AMSET in r²SCAN with spin-orbit coupling run on MgBeGeSe4 (I-4), temperature: 300, carriers: holes, doping: 19 finished: AMSET-predicted Seebeck coefficient α at nh = 10¹⁹ cm⁻³ and T = 300 K = 292 uV/K